| Compound | Space group | System | Method | Remark | Result | expt. |
|---|---|---|---|---|---|---|
| Mg2CdZnS4 | P3m1 | P3m1 order with 30% unlike pairs | HSE | - | ρ 3.249 g/cm^3; avg. NN distance rNN 2.424 Å; unit cell dimension a 4.003 Å; cell length c 26.12 Å | - |
| La8Pd2Ag | C2/m | - | r²SCAN | - | ρ 6.954 g/cm^3; avg. NN distance rNN 2.964 Å; unit cell dimension a 19.02 Å; lattice parameter b 5.405 Å; cell length c 7.009 Å; β angle of the conventional unit cell 108.3 ° | - |
| Lu2Sc6SbAs7 | Imm2, #44 | - | r²SCAN | - | ρ 6.025 g/cm^3; avg. NN distance rNN 2.751 Å; unit cell dimension a 7.917 Å; lattice parameter b 11.16 Å; cell length c 7.901 Å; average nearest-neighbor distance at the 6-coordinate Lu site 2.828 Å | - |
| KHgSe | C2/m | - | GGA-PBEsol | - | ρ 5.843 g/cm^3; avg. NN distance rNN 2.926 Å; unit cell dimension a 11.27 Å; lattice parameter b 4.445 Å; cell length c 7.362 Å; β angle of the conventional unit cell 100.7 ° | - |
| WCu12 | Im-3, #204 | - | GGA-PBEsol | - | ρ 9.785 g/cm^3; avg. NN distance rNN 2.494 Å; unit cell dimension a 6.848 Å; average nearest-neighbor distance at the 11-coordinate Cu site 2.565 Å | - |
| Ca2Rh | I4/mmm | - | r²SCAN | - | ρ 3.758 g/cm^3; avg. NN distance rNN 2.949 Å; unit cell dimension a 3.459 Å; cell length c 13.52 Å; shortest Rh–X distance (X any atom) 2.949 Å | - |
| Lu2Ni3MnGe4 | P-4m2, #115 | - | GGA-PBEsol | - | ρ 9.508 g/cm^3; avg. NN distance rNN 2.467 Å; unit cell dimension a 3.902 Å; cell length c 9.996 Å; average nearest-neighbor distance at the 16-coordinate Lu site 3.080 Å | - |
| AlIn | Pmmn, #59 | - | GGA-PBEsol | - | ρ 5.274 g/cm^3; avg. NN distance rNN 2.834 Å | - |
| CdPbF6 | R-3 | - | r²SCAN | - | ρ 7.422 g/cm^3; avg. NN distance rNN 2.143 Å; unit cell dimension a 6.832 Å; cell length c 7.199 Å; average nearest-neighbor distance at the 12-coordinate Cd site 2.611 Å | - |
| ScInO3 | P2/m, #10 | - | GGA-PBEsol | - | ρ 3.479 g/cm^3; avg. NN distance rNN 1.956 Å; unit cell dimension a 5.197 Å; lattice parameter b 3.476 Å; cell length c 10.98 Å; β angle of the conventional unit cell 90.15 ° | - |
| PbZn3S3Te | R3m, #160 | - | r²SCAN | - | ρ 5.366 g/cm^3; avg. NN distance rNN 2.477 Å; unit cell dimension a 3.924 Å; cell length c 43.67 Å; average distance from the Zn site to its first coordination shell 2.365 Å | - |
| Ti4C3Pb | R-3m, #166 | - | r²SCAN | - | ρ 7.016 g/cm^3; avg. NN distance rNN 2.233 Å; unit cell dimension a 3.154 Å; cell length c 35.82 Å; average nearest-neighbor distance at the 12-coordinate Pb site 3.098 Å | - |
| CsCl-type PuSe | - | - | GGA-PBEsol | - | ρ 12.47 g/cm^3; avg. NN distance rNN 3.034 Å; unit cell dimension a 3.504 Å; average nearest-neighbor distance at the 8-coordinate Se site 3.034 Å | - |
| YGa3 | Pm-3m, #221 | - | r²SCAN | - | ρ 6.471 g/cm^3; avg. NN distance rNN 3.002 Å; unit cell dimension a 4.245 Å; average nearest-neighbor distance at the 12-coordinate Ga site 3.002 Å | - |
| MnPd2Pt9 | P4/mmm, #123 | - | r²SCAN | - | ρ 18.56 g/cm^3; avg. NN distance rNN 2.760 Å; unit cell dimension a 3.917 Å; cell length c 11.80 Å; average nearest-neighbor distance at the 12-coordinate Pd site 2.783 Å | - |
| Au5BiO5 | C2/m, #12 | - | r²SCAN | - | ρ 12.24 g/cm^3; avg. NN distance rNN 2.177 Å; unit cell dimension a 10.54 Å; lattice parameter b 4.400 Å; cell length c 7.495 Å; β angle of the conventional unit cell 96.19 ° | - |
| Mg5BeNiSe8 | Immm | - | HSE | - | ρ 4.477 g/cm^3; avg. NN distance rNN 2.524 Å; unit cell dimension a 7.344 Å; lattice parameter b 7.655 Å; cell length c 10.83 Å; average distance from the Se site to its first coordination shell 2.646 Å | - |
| CdSiS | P3m1, #156 | - | rev-vdW-DF2 | - | ρ 4.312 g/cm^3; avg. NN distance rNN 2.598 Å; unit cell dimension a 3.230 Å; cell length c 7.355 Å; average nearest-neighbor distance at the 12-coordinate Cd site 3.386 Å | - |
| GaAl4BAs6 | P3m1, #156 | - | r²SCAN | - | ρ 4.127 g/cm^3; avg. NN distance rNN 2.357 Å; unit cell dimension a 3.921 Å; cell length c 19.28 Å; average nearest-neighbor distance at the 4-coordinate Ga site 2.426 Å | - |
| CdO | Fm-3m, #225 | (110) biaxial strain, ε = +1% | r²SCAN | - | ρ 8.104 g/cm^3; avg. NN distance rNN 2.353 Å; smallest first-neighbour distance of oxygen 2.353 Å; longest O–neighbour distance in the first coordination sphere 2.377 Å; relative change in the (110) interplanar spacing -1.005 % | unstrained CdO (cubic, Fm-3m): density 8.192 g/cm³ |
| TcCuF6 | R-3, #148 | - | r²SCAN | doubtful: two programs disagree under PBEsol | ρ 4.710 g/cm^3; unit cell dimension a 4.918 Å | - |
| CaVS3 | Cmc21, #36 | - | GGA-PBEsol | - | ρ 3.340 g/cm^3; avg. NN distance rNN 2.395 Å; unit cell dimension a 6.408 Å; lattice parameter b 10.79 Å; cell length c 5.383 Å; average nearest-neighbor distance at the 12-coordinate Ca site 3.191 Å | - |
| CsTaO3 | Pm-3m | - | HSE | - | ρ 8.732 g/cm^3; avg. NN distance rNN 2.219 Å; unit cell dimension a 4.098 Å; average nearest-neighbor distance at the 12-coordinate Cs site 2.898 Å | - |
| Hf3PtS7Se | P3m1 | - | r²SCAN+D3(BJ) | - | ρ 6.623 g/cm^3; avg. NN distance rNN 2.507 Å; unit cell dimension a 3.613 Å; cell length c 22.93 Å; average nearest-neighbor distance at the 6-coordinate Pt site 2.402 Å | - |